ZnBa2S3 in Pnma | r2SCAN | D_calc 4.49 g/cm³ | energy relative to competing phases -16 meV/atom | cohesive energy (E_coh) 4.36 eV per atom; vs expt.: density 4.52 g/cm³ (orthorhombic, calculated from lattice parameters)
Ni3Fe7 in C2/m | r2SCAN | mean atomic volume 11.5 Å³/atom
gamma-MgH2 in Pbcn, (0 1 0)-oriented surface | r2SCAN+rVV10 | ionization potential (IP) 6.31 eV
MnKTe2 in I-4m2 | r2SCAN | mean atomic volume 33.7 Å³/atom